CdGeHf2Cl12 (space group R-3m, #166) by DFT-r2SCAN (remark: doubtful: it includes the strain energy of another functional's geometry) => energy of mixing from CdHfCl6 and GeHfCl6 in the R-3m structure -0.839 meV/atom